r2SCAN+SOC run on CuCoMnGe2 (Pmma, no. 51) finished: anisotropy constant K = 0.54 MJ/m³, magnetocrystalline anisotropy energy = 0.23 meV per magnetic atom